First-principles data

1. Al$_{0.25}$Ga$_{0.75}$N capped with Si$_{3}$N$_{4}$ on its polar surfaces, N atom (bonded to 1 H at 1.03 Å, 2 Si at 1.84 to 2.10 Å and 1 Ga at 2.03 Å; 3.4 Å from the defect's centre; 1.3 Å into the amorphous Si3N4 from the interface at the metal face (0001) of Al0.25Ga0.75N) at a Ga dangling bond (backed by three N) (charge -1; 0.5 Å into the Al0.25Ga0.75N from the interface at the metal face (0001) of Al0.25Ga0.75N) in a stack: HSE06 ΔSCF (remark: atoms' shifts narrowly missed their lab check; one small model of the interface; the defect has rebonded away from its first site; includes this model's interface dipole) N 1s core-level shift relative to the mean binding energy inside defect-free Al$_{0.25}$Ga$_{0.75}$N 0.53 eV
2. reaction Ru(Me-amd)2(CO)2* → Ru(CH3NC(CH3)NCH2)(Me-amd)(CO)2* + H* on Ru(10-15) precovered with 10.6 B per nm², 1.69 nm² cell, Me-amd: N,N'-dimethylacetamidinate: harmonic transition-state theory on RPBE//rev-vdW-DF2 (remark: the surface itself rearranges; a bond is so stretched that an adsorbate may be little more than its pieces; the barrier may be far too high, as the path may not begin at the reactant's lowest pose; the search may have missed a lower arrangement of the layer; may be too fast, as any rise to the separated fragments isn't counted) log₁₀ of the forward rate constant k$_{f}$ (s⁻¹) at 200 °C 5.9, log₁₀ of the forward rate constant k$_{f}$ (s⁻¹) at 300 °C 7.0, log₁₀ of the forward rate constant k$_{f}$ (s⁻¹) at 400 °C 7.8
3. nitrogen vacancy near the HfO$_{2}$/GaN(0001) interface, 4.1 Å into the GaN from interface 1 (Ga-face (0001) GaN against HfO$_{2}$), site bonded to 4 Ga: HSE06 (remark: one site in one model) net magnetic moment (spin only) in charge state +3 0.00 Bohr magnetons, shortest Ga-Ga distance across the vacancy in charge state +3 3.89 Å
4. B substituting for Si near the interface between HfO$_{2}$ and Si(001), at a depth of 3.1 Å in Si, measured from interface 1 between its upper (001) face and HfO$_{2}$: r2SCAN (remark: one site in one model; shallow levels aren't counted) equilibrium charge state for any Fermi level position in the Si gap -1 e